First-principles data

Crystal, Space group, Case, Theory, Remark, Result
SiO2 layer on the (111) surface of silicon, -, "O atom (bonded to 2 Si at 1.62 to 1.66 Å with an angle of 135°; 3.5 Å from the defect's centre; 0.5 Å into the amorphous SiO2 from the interface) at a Si dangling bond (backed by three Si, a centre of the Pb family) (charge -1; 0.7 Å into the Si from the interface) in a stack", PBEsol ΔSCF on HSE06 geometries, atoms' shifts narrowly missed their lab check; one small model of the interface, core-level O 1s binding-energy shift (relative to the mean line inside the amorphous SiO2 without the defect) -1.49 eV; initial-state part of the O 1s shift (relative to the mean line inside the amorphous SiO2 without the defect) -0.30 eV; final-state (screening) part of the O 1s shift (relative to the mean line inside the amorphous SiO2 without the defect) -1.19 eV
clean (0001) surface of hexagonal La2O3, -, "surface O atom (bonded to O and 3 La; 2.3 Å below the adsorbate-free surface's top heavy atom; one of 2 alike) beside reacted H2O2 (split into 2 × OH (on La)), coverage 0.83 per nm²", HSE06 ΔSCF on r²SCAN+rVV10 geometries, "its lab check passed, but had no case like this; the substrate's O line converged slowly; other products may be lower; a little less sure, as it converged slowly", core-level O 1s binding-energy shift (relative to the substrate's own line) 3.07 eV
a-SiO2/a-InGaZnO4 stack (model 2), -, O atom (bonded to 1 Zn at 1.91 Å and 2 In at 2.10 to 2.23 Å; 2.7 Å from the defect's centre; 1.5 Å into the amorphous InGaZnO4 from the interface) at Cu on Ga's site with added H (charge 0; spin moment 1 μB; 3.6 Å into the amorphous InGaZnO4 from the interface) in a stack, PBEsol ΔSCF on HSE06 geometries, atoms' shifts narrowly missed their lab check; one small model of the interface; the mean of any spin-split line; a lower structure may be missing, core-level O 1s binding-energy shift (relative to the mean line inside the amorphous InGaZnO4 without the defect) -0.56 eV
amorphous HfO2 on an amorphous SiO2 substrate, -, O atom (bonded to 1 H at 0.97 Å and 3 Hf at 2.18 to 2.33 Å; bonded to the added H; 3.2 Å into the amorphous HfO2 from the interface) at interstitial H (charge +1; 4.0 Å into the amorphous HfO2 from the interface) in a stack, PBEsol ΔSCF on HSE06 geometries, atoms' shifts narrowly missed their lab check; one small model of the interface; includes a wider rearrangement of the stack, core-level O 1s binding-energy shift (relative to the same atom without the defect) 2.14 eV; initial-state part of the O 1s shift (relative to the same atom without the defect) 1.47 eV; final-state (screening) part of the O 1s shift (relative to the same atom without the defect) 0.67 eV
monoclinic HfO2, P21/c, "Ti_Hf-S_O associate, charge +2, on the O site with 3 Hf at 2.04 to 2.14 Å, atom: O with 1 S at 1.68 Å, 1 Ti at 2.19 Å and 2 Hf at 2.22 to 2.26 Å, 1.7 Å from the defect", PBEsol ΔSCF on r²SCAN geometries, such values missed their lab check, core-level O 1s binding-energy shift (relative to the same site in the perfect crystal) 2.29 eV; core-level O 1s binding-energy shift (relative to the mean over O's sites in the perfect crystal) 2.06 eV
amorphous In-Ga-O with In:Ga = 1:5, -, "O atom (neighbours Ga at 1.84 Å (which has 4 O), Ga at 1.89 Å (4 O), Ga at 2.24 Å (5 O); 3.41 Å from the defect) at an O vacancy holding one H (charge +1; as H on metal; the missing O was bonded to 3 Ga; nearest metals Ga at 1.8 Å, Ga at 2.0 Å, Ga at 2.1 Å, Ga at 3.1 Å and Ga at 3.6 Å)", HSE06 ΔSCF on r²SCAN geometries, "not checked against measurements; a learned potential made the glass; without the cell's charged background, about 0.2 eV higher per unit of positive charge", core-level O 1s binding-energy shift (relative to its element's mean in the defect-free film) 0.17 eV
bare (111)-oriented palladium surface, -, "O atom (in OH; bonded to H, and to Pd of the surface; accepting an H bond from O) of reacted H2O2 (split into 2 × OH (on Pd)), coverage 0.95 per nm²", PBEsol ΔSCF on r²SCAN+rVV10 geometries, not checked against measurements; other products may be lower, "core-level O 1s binding-energy shift (relative to O bonded to H and O in gaseous H2O2, after adding the adsorbate-free surface's work function) -5.96 eV"
amorphous ZrO2 on amorphous Al2O3, -, O atom (bonded to 2 Zr at 1.97 to 2.00 Å with an angle of 142°; 5.4 Å from the defect's centre; 5.1 Å into the amorphous ZrO2 from the other interface) at an O vacancy (charge 0; 1.8 Å into the amorphous ZrO2 from the interface) in a stack, PBEsol ΔSCF on HSE06 geometries, atoms' shifts narrowly missed their lab check; one small model of the interface, core-level O 1s binding-energy shift (relative to the same atom without the defect) -0.07 eV; initial-state part of the O 1s shift (relative to the same atom without the defect) -0.02 eV; final-state (screening) part of the O 1s shift (relative to the same atom without the defect) -0.05 eV
"amorphous mixed oxide of indium, gallium and zinc in the atomic proportions 1:3:6", -, "O atom (neighbours Ga at 1.90 Å (which has 4 O), Zn at 1.97 Å (4 O), Zn at 1.98 Å (4 O), Zn at 2.06 Å (3 O); 2.71 Å from the defect) at an O vacancy holding one H (charge +1; as H on metal; the missing O was bonded to 4 Zn; nearest metals Zn at 2.0 Å, Zn at 2.0 Å, Zn at 2.9 Å, Zn at 2.9 Å and Zn at 3.3 Å)", HSE06 ΔSCF on r²SCAN geometries, "not checked against measurements; a learned potential made the glass; without the cell's charged background, about 0.2 eV higher per unit of positive charge", core-level O 1s binding-energy shift (relative to its element's mean in the defect-free film) 0.64 eV
amorphous In-Ga-Zn oxide (In:Ga:Zn = 2:3:1), -, "O atom (neighbours Zn at 1.96 Å (which has 4 O), In at 2.11 Å (5 O), In at 2.23 Å (6 O), In at 2.46 Å (5 O); 2.14 Å from the defect) at an O vacancy (charge +2; the missing O was bonded to 2 In and 1 Ga; nearest metals In at 1.7 Å, Ga at 2.1 Å, In at 2.5 Å, Ga at 2.8 Å and Zn at 3.0 Å)", LAK ΔSCF on r²SCAN geometries, "not checked against measurements; a learned potential made the glass; includes a lasting rearrangement of the glass; without the cell's charged background, about 0.2 eV higher per unit of positive charge", core-level O 1s binding-energy shift (relative to its element's mean in the defect-free film) 0.61 eV
Si4O5N2 on Si(001), -, O atom (bonded to 2 Si at 1.62 to 1.64 Å with an angle of 136°; 2.7 Å from the defect's centre; 0.1 Å into the Si from the interface) at interstitial O (charge 0; 0.5 Å into the Si from the interface) in a stack, HSE06 ΔSCF, atoms' shifts narrowly missed their lab check; one small model of the interface; includes this model's interface dipole, core-level O 1s binding-energy shift (relative to the mean line inside the amorphous Si4O5N2 without the defect) -0.84 eV
amorphous SiO2 with 2.1 OSiMe3 and 2.1 OH per nm², -, "O atom (bonded to C and Si of the surface) of reacted atomic O (turned into CH3O (with CH3 from the slab, on Si)), coverage 0.69 per nm²", r²SCAN ΔSCF on r²SCAN+rVV10 geometries, "not checked against measurements; one small patch, and a learned potential made the glass; the surface is metastable, as it has a lower form; other products may be lower", core-level O 1s binding-energy shift (relative to O bonded to 2 H in gaseous H2O) -2.93 eV; initial-state part of the O 1s shift (relative to O bonded to 2 H in gaseous H2O) -0.50 eV; final-state (screening) part of the O 1s shift (relative to O bonded to 2 H in gaseous H2O) -2.43 eV
1L WSe2 covered by amorphous Al2O3, -, O atom (bonded to 2 Al at 1.74 to 1.84 Å with an angle of 106°; 0.0 Å from the defect's centre; 1.4 Å into the amorphous Al2O3 from the interface) at an O dangling bond (backed by one Al) (charge -1; 1.4 Å into the amorphous Al2O3 from the interface) in a stack, HSE06 ΔSCF on HSE06+D3(BJ) geometries, atoms' shifts narrowly missed their lab check; one small model of the interface; includes a wider rearrangement of the stack; a bond of the stack has broken, core-level O 1s binding-energy shift (relative to the mean line inside the amorphous Al2O3 without the defect) -2.29 eV
cubic Y2O3, Ia-3, "Al on Y's site next to Si on Y's site, charge -1, on the Y site with 6 O at 2.28 Å and the Y site with 6 O at 2.25 to 2.33 Å, atom: O with 1 Al at 1.79 Å and 2 Y at 2.26 to 2.40 Å, 1.8 Å from the defect", PBEsol ΔSCF on r²SCAN geometries, such values missed their lab check, core-level O 1s binding-energy shift (relative to the perfect crystal) -0.85 eV
amorphous In-Ga-O with In:Ga = 3:1, -, O atom (of those within 4 Å) whose 1s level changes most at an O vacancy (charge +2), LAK ΔSCF on r²SCAN geometries, "not checked against measurements; a learned potential made the glass; without the cell's charged background, about 0.2 eV higher per unit of positive charge; some sites aren't minima in HSE06; some sites include a lasting rearrangement of the glass", "core-level O 1s binding-energy shift (relative to its element's mean in the defect-free film, mean over 35 sites) 0.41 eV; core-level O 1s binding-energy shift (relative to its element's mean in the defect-free film, lowest of 35 sites) -0.54 eV; core-level O 1s binding-energy shift (relative to its element's mean in the defect-free film, highest of 35 sites) 1.13 eV; core-level O 1s binding-energy shift (relative to its element's mean in the defect-free film, mean over the 7 sites where it's bonded to 2 In and 1 Ga) 0.29 eV; core-level O 1s binding-energy shift (relative to its element's mean in the defect-free film, mean over the 6 sites where it's bonded to 2 In and 2 Ga) 0.81 eV; core-level O 1s binding-energy shift (relative to its element's mean in the defect-free film, mean over the 6 sites where it's bonded to 3 In) -0.11 eV"
"amorphous mixed oxide of indium, gallium and zinc in the atomic proportions 1:1:4", -, "O atom (neighbours Ga at 1.87 Å (which has 4 O), Zn at 1.96 Å (4 O), In at 2.07 Å (4 O); 3.14 Å from the defect) at interstitial H (charge -1; as H on metal; nearest metals Zn at 1.9 Å, In at 1.9 Å, Zn at 2.2 Å, Zn at 2.5 Å and Zn at 3.2 Å)", LAK ΔSCF on r²SCAN geometries, "not checked against measurements; a learned potential made the glass; usually not the lowest form at this charge; includes a lasting rearrangement of the glass; without the cell's charged background, about 0.2 eV higher per unit of positive charge", core-level O 1s binding-energy shift (relative to its element's mean in the defect-free film) -0.09 eV